Simulation summary

the reaction cyclo[C(CHC)CCHCHCH]* → cyclo[C(CH)CCHCHCH]* + C* on Al-terminated Ni2Al3(10-11) was studied in RPBE//rev-vdW-DF2 (remark: not checked against measurements), where its Δ_rE for separately adsorbed species equals -0.15 eV.
interstitial Ga near the interface of amorphous SiO2 on amorphous InGaZnO4 (model 2) (2.3 Å into the amorphous SiO2 from interface 2, bonded to 5 O at charge +3, bonded to 1 O at charge +1) was studied in HSE (remark: one site in one model; its depth differs with its charge), where its M_tot (spin) for charge state +3 equals 0.00 μ_B, its minimum bond length at the Ga atom (Ga–O bond), charge state +3 equals 1.876 angstrom and its IAO partial charge on Ga (charge state +3) equals 1.10 e.
An N atom (bonded to 2 H and C, and to Ir of the surface) of intact adsorbed tBuNH2 on adsorbate-free Ir (111) facet (at a coverage of 0.98/nm²) was studied in r2SCAN ΔSCF on r2SCAN+rVV10 geometries (remark: its lab check passed, but had no case like this), where its N 1s binding energy (referenced to the Fermi level, calibrated to one measured line) equals 399.52 eV.
Within RPBE//rev-vdW-DF2, C2H5 adsorbed on ethylbenzene-precovered Ru(0001) (1.3 PhEt/nm²) (1.59 nm² cell, PhEt: ethylbenzene) (remark: the same calculation in rev-vdW-DF2 missed its lab check on clean surfaces) is found to have an energy of formation from CH4(g) and H2(g) of 1.90 eV.
Within ωB97M-V/C-PCM//B3LYP-D4, the HfF3-OSi(OH)3 + HF2⁻ reaction in water (Hf–O bond breaking, Hf silicate cluster model) (+3 explicit H₂O, c(etchant) = 1 mol/L, metal first coordinates the entering group, alternative to the most favorable path found) (remark: this method missed its lab check; the metal has fewer neighbors than in many solids, so may react far more easily than its film; the metal may hold too few waters; ωB97M-V's barriers on metals are below measured ones; forms with a further bridge, which can be much lower, were left out) is found to have a ΔG‡(25 °C, largest rise from reactants or any earlier minimum) of 39.7 kJ mol⁻¹.
An In atom (bonded to 6 O; 2.14 Å from the defect) at an O vacancy (charge 0; the missing O was bonded to 3 In; nearest metals In at 2.1 Å, In at 2.2 Å, In at 2.8 Å, In at 3.6 Å and In at 3.6 Å) in amorphous InGaZnO_x (In/Ga/Zn molar ratio 10/1/1) was studied in r²SCAN (remark: not checked against measurements; a learned potential made the glass; it may ionize in a larger cell; includes a lasting rearrangement of the glass; with the core hole its sign may differ), where its initial-state chemical shift of the In 1s binding energy from its mean in the defect-free film equals 0.09 eV and its In 1s binding energy shift in the initial-state approximation, relative to the same atom without the defect equals 0.46 eV.
Within HSE06 ΔSCF on r2SCAN+rVV10 geometries, a surface Hf atom (bonded to 6 O, and to N of the adsorbate; 1.1 Å below the adsorbate-free surface's top heavy atom) beside intact adsorbed N2H4 on hydroxylated m-HfO2(001) slab with 7.6 bridge-bonded OH per nm² of surface (at a coverage of 0.95/nm²) (remark: its lab check passed, but had no case like this; less sure for a transition metal in a compound) is found to have a Hf 4f7/2 chemical shift referenced to the substrate's own Hf 4f7/2 line of -0.01 eV.
Within r2SCAN on HSE06 geometries, a ruthenium interstitial in GaN (charge +1, spin 1/2, about Cs symmetry, nucleus: Ru with 6 N at 2.21 to 2.50 Å and 6 Ga at 2.28 to 2.69 Å, part of the defect and with the most spin) (remark: this charge is never the stable one) is found to have a spin density integrated over the atom's Voronoi cell of 0.708 electrons.
A Ga atom (bonded to 4 O at 1.83 to 1.86 Å) in amorphous ternary oxide containing indium and gallium in a mole ratio of 2 to 1 (no defects, quench #7) was studied in LAK on r2SCAN geometries (remark: such values missed their lab check; a learned potential made the glass), where its ⁷¹Ga quadrupolar coupling constant C_Q equals -20.0 MHz.
the surface reaction Ni(CH2CHCH2)2_ads → Ni(CH2CHCH2)(CH2CHCH)_ads + H_ads on NiSi(010) terminated by both Ni and Si atoms (axis convention b < a < c) was studied in r2SCAN+rVV10//rev-vdW-DF2 (remark: the same calculation in rev-vdW-DF2 missed its lab check), where its E_a from the adsorbed reactant equals 1.15 eV and its energy of the activated complex relative to the reactant in the gas phase equals -2.85 eV.
An H atom (neighbours Ga at 1.58 Å (which has 3 O), Ga at 1.77 Å (4 O); nearest O at 2.30 and 2.46 Å) at an O vacancy with two H 3.8 and 4.0 Å away (charge +1; as unbonded H and H on metal; the missing O was bonded to 3 Ga; the metals nearest to the vacant site are Ga at 1.7 Å, Ga at 2.1 Å, Ga at 2.5 Å, Ga at 3.0 Å and Ga at 3.4 Å) in amorphous ternary oxide containing gallium and zinc in a mole ratio of 5 to 1 was studied in HSE06 on r2SCAN geometries (remark: a learned potential made the glass; this form is never the stable one in HSE06), where its N_s↑ − N_s↓ in the atom's PAW sphere equals 0.001 electrons.
Within TASK, an Al vacancy near the interface of SiO2 on the polar faces of Al0.25Ga0.75N (5.9 Å into the Al0.25Ga0.75N from interface 1, the metal face, (0001), of Al0.25Ga0.75N against SiO2, at a site bonded to 4 N) (remark: one site in one model; not converged with the cell's size; an unsure charge correction; a broken-symmetry spin state; the same calculation in HSE06 missed its lab check) is found to have a spacing of the (q/q−1) and (q+1/q) charge transition levels, U_eff = ε(q/q−1) − ε(q+1/q), at q = -1 of 0.53 eV.
A C atom (in C5H2F5O2; bonded to 3 F and C) of reacted hexafluoroacetylacetone (enol) (split into C5H2F5O2 (on Al and N) and F (on Al)) on bare (10-10) face of AlN (at a coverage of 1.08/nm²) was studied in HSE06 ΔSCF on r2SCAN+rVV10 geometries (remark: its lab check passed, but had no case like this; other products may be lower; less sure, as electrons probably drifted into a level that the hole pulls down), where its C 1s BE (vs. E_vac of the adsorbate-free surface, one-point calibration to experiment) equals 297.66 eV.
The reaction O-Mn(EtCp)* + NH3 → O-Mn(NH2)* + EtCpH (co-reactant's ligand exchange; following O-H* + Mn(EtCp)2 → O-Mn(EtCp)* + EtCpH; the grafted Mn is bonded to one O and one OH of the surface) on α-cristobalite SiO2(101) with single silanols (one OH per surface Si) at 4.9 per nm² (in-plane supercell area 1.63 nm²) was studied in transition-state theory on HSE06-D3(BJ)//r2SCAN+rVV10 (remark: r2SCAN+rVV10 missed its lab check on barriers; a lower path may exist), where its base-10 logarithm of the rate constant (s⁻¹) at 400 °C, with the adsorbed state as the initial state equals 2.8.
A Ta atom (in Cl4Ta; bonded to 4 Cl, and to N of the surface) of the adsorbed product of the step N-H* + TaCl5 → N-TaCl4* + HCl on β-Si3N4(0001) surface with 6.0 NH2 and 6.0 NH groups per nm² (at a coverage of 0.67/nm²) was studied in PBEsol ΔSCF on r2SCAN+rVV10 geometries (remark: its lab check passed, but had no case like this; its calibration, in a metal, may not carry over; the product may have lower forms; less sure for a transition metal in a compound), where its Ta 4f7/2 BE (vs. E_vac of the adsorbate-free surface, one-point calibration to experiment) equals 28.87 eV.
the decomposition of adsorbed Co(CO)3(NO) to adsorbed Co(CO)3 and NO over Al/Co-terminated CoAl(110) with 17.6 preadsorbed cobalt atoms per square nanometer (slab cell with a surface area of 0.91 nm²) was studied in harmonic transition-state theory on rev-vdW-DF2 (remark: this method missed its lab check on clean surfaces' barriers; it may split as it lands; no saddle was found on the path; may be too fast, as any rise to the separated fragments isn't counted), where its log10 of the rate constant of the forward reaction in s⁻¹ at 200 °C equals 6.9, its log10 of the rate constant of the forward reaction in s⁻¹ at 300 °C equals 8.2 and its log10 of the rate constant of the forward reaction in s⁻¹ at 400 °C equals 9.2.